GeSi2N4 [Pm] (-2% biaxial strain in the (100) plane) was studied in GFN1-xTB (tight binding), where its electron effective mass equals 0.83 electron masses.